Simulation summary

* Y3GaO in Pm-3m: DFT (r2SCAN) formation energy from the elements -1.53 eV per atom